Computed values

Within HSE06, a neutral Ge vacancy defect (4-fold site) in Nb4Pt5Ge5 (P1) (28-atom cell, from the pure elements) (remark: doubtful: it includes the strain energy of another functional's geometry) is found to have an E_form of 4.62 eV.

Within PBEsol, a neutral Au vacancy defect in Ca4PdAu2Ag (R-3m) (32-atom cell, from the pure elements) is found to have an E_form of 1.51 eV.

Within optPBE-vdW, a neutral Rh vacancy defect in Nb3Rh (Fm-3m) (32-atom cell, Nb-rich) (remark: doubtful: it includes the strain energy of another functional's geometry) is found to have an E_form of 2.41 eV.

A neutral Mo vacancy (next to 6 Al and 8 Mo) in Mo4Al3 (I4/mmm) (35-atom cell, Al-rich) was studied in PET-MAD-S 1.6 (machine-learned potential), where its E_form equals 2.58 eV.

Within r2SCAN, a neutral Ta vacancy defect (site 3 of 3) in Ta3Mo2Cr3N4 (P4mm) (48-atom cell, from the pure elements) (remark: doubtful) is found to have an E_form of 3.44 eV.

A neutral Ni interstitial in MnNi5P (P4/mmm) (28-atom cell, from the pure elements) was studied in r2SCAN (remark: doubtful), where its E_form equals 1.03 eV.

Within r2SCAN, a neutral O vacancy defect (next to 3 In and 2 Sc) in ScIn2GaO6 (Cm) (30-atom cell, from the pure elements) is found to have an E_form of 4.87 eV.

A neutral Zr vacancy defect (site 1 of 2) in La4Zr3O12 (R-3) (38-atom cell, from the pure elements) was studied in PBEsol, where its E_form equals 16.08 eV.